Computed values

1. LaPtNi4 intermetallic (space group Cmmm, no. 65): HSE average DOS within approximately ±0.4 eV of the Fermi level 0.314 states/eV per atom, spin polarization ratio near the Fermi energy -24.85 %, maximum site-projected spin moment 0.820 μB
2. Ti4Ir3, (10-10) film, about 13 Å thick, with Zr for the outermost Ti: GGA-PBEsol work function 3.46 eV
3. cadmium tin selenide (Cd4SnSe5) (space group C2/m, no. 12), neutral V_Cd (site 1 of 2), calculated in a cell of 30 atoms: GGA-PBEsol average DOS within approximately ±0.4 eV of the Fermi level 0.229 states/eV per atom
4. Fe2Co3Ni2 intermetallic (space group R3m, no. 160), (11-20) facet, 4.9 Å slab: optPBE-vdW calculated E_gap 0.00 eV
5. AsSBr (space group P21/m), sheet, 2 layers: LDA EA 5.00 eV
6. Sc2CS (space group R-3m, no. 166), neutral V_Sc, calculated in a cell of 28 atoms: r²SCAN+rVV10 average DOS within approximately ±0.4 eV of the Fermi level 0.378 states/eV per atom
7. magnesium nickel fluoride (MgNiF5) (space group C2/c, no. 15), neutral Mg_i, 28-site supercell, all Δμ = 0 relative to the elemental phases: r²SCAN (remark: not the ground state) E_form -7.93 eV
8. double perovskite LiLa2MoO6, neutral V_O (site 3 of 3), 40-site supercell, all Δμ = 0 relative to the elemental phases: vdW-DF2 (remark: doubtful: it includes the strain energy of another functional's geometry) E_form 5.45 eV
9. In2GeTe (space group I-42d, no. 122), (110) facet, 6.8 Å slab: HSE valence band maximum below the vacuum level 4.95 eV
10. FePt3 intermetallic (space group P4/mmm, no. 123), vanadium incorporated on the Pt sublattice (site 2 of 2), 1 in every 24 substituted: GGA-PBEsol (remark: doubtful) substitution energy -1.10 eV
11. Na2LiPSe4 (space group I-4, no. 82), (100) facet, 10.7 Å slab: r²SCAN valence band maximum below the vacuum level 5.74 eV
12. CoNi3Al4 (space group C2/m): r²SCAN average DOS within approximately ±0.4 eV of the Fermi level 0.366 states/eV per atom, spin polarization ratio near the Fermi energy -12.44 %, maximum site-projected spin moment 1.069 μB
13. Ca3LaGe2 (space group Pmc21), (110) surface, 12.7 Å film: r²SCAN work function 3.35 eV
14. calcium magnesium carbide (Ca3Mg5C16) (space group Fmmm, no. 69): r²SCAN direction-averaged hole mass m_h (harmonic mean) 1.451 mₑ
15. ZrPd3Hg4 intermetallic (space group I4/mmm, no. 139): HSE calculated E_gap 0.00 eV
16. zirconium niobium nitride (Zr4NbN4) (space group I4/m, no. 87): r²SCAN mean atomic volume 13.0 Å³/atom
17. CaAuBiSe3 (space group P21/m), (010) surface, 8.1 Å film: r²SCAN EA 3.76 eV
18. lithium yttrium copper phosphide (LiYCu2P2), (10-10) surface slab, thickness ≈ 14 Å, Au substituted for the outermost Cu: GGA-PBEsol work function 4.44 eV
19. CrCo3 intermetallic, (0001) surface slab, thickness ≈ 8 Å: r²SCAN (remark: doubtful: the cells may be in different spin or electronic states, so their differences needn't come from the stated change) total magnetic moment per atom 0.90 μB per atom
20. CoTeBr (space group Pmmn), sheet, 1 layer: PBEsol+SOC work function 5.64 eV
21. enargite-type Cu3PS4, Fe_P, 1 in every 4 substituted: r²SCAN net spin magnetisation per cell 3 μB, maximum site-projected spin moment 3.259 μB
22. La6Co2Pd intermetallic (space group P-31m, no. 162): r²SCAN+rVV10 heat of formation -0.10 eV atom⁻¹
23. aluminum telluride (Al2Te3) (space group I41md, no. 109): r²SCAN mean atomic volume 35.9 Å³/atom
24. tin zirconium niobium sulfide (SnZrNb2S8) (space group P3m1, no. 156), neutral V_S (site 3 of 8), calculated in a cell of 48 atoms: r²SCAN+D3(BJ)-ATM average DOS within approximately ±0.4 eV of the Fermi level 0.433 states/eV per atom
25. YRhZn intermetallic (space group P31m, no. 157), neutral Rh_Y, calculated in a cell of 27 atoms: HSE average DOS within approximately ±0.4 eV of the Fermi level 0.360 states/eV per atom
26. Ta2CrSe6 (space group C2/m): rVV10 total magnetic moment per atom 0.27 μB per atom
27. titanium ruthenium silicide (Ti4Ru5Si) (space group P4/mmm, no. 123), (101) facet, 11.9 Å slab: SCAN+rVV10 (remark: doubtful: it includes the strain energy of another functional's geometry) surface energy 3.45 J/m^2
28. wurtz-stannite Cu2CdSiS4, Ca_Cu, 1 in every 8 substituted: TM (remark: doubtful: it includes the strain energy of another functional's geometry) substitution energy -1.47 eV
29. CrAg8 intermetallic (space group I4/mmm, no. 139), neutral V_Ag (next to 11 Ag and 1 Cr), calculated in a cell of 27 atoms: r²SCAN average DOS within approximately ±0.4 eV of the Fermi level 0.283 states/eV per atom, net spin magnetisation per cell 13.69 μB, maximum site-projected spin moment 4.159 μB
30. As2Se3 (space group C2/m, no. 12), isolated sheet, 2-layer slab: r²SCAN+D3(BJ) cleavage energy E_cl 0.41 J/m^2
31. HgZn2S2Se (space group P3m1), (11-20) surface, 4.0 Å film: HSE nearest-neighbor distance averaged over all atoms 2.323 angstrom, slab thickness d between the centres of the outermost atoms 2.534 angstrom, minimum distance between any two atoms 2.258 angstrom
32. Y8Ag2Ga intermetallic, (100) surface slab, thickness ≈ 8 Å, indices referred to the ordered cell, Cu substituted for the outermost Ag: WC work function 2.46 eV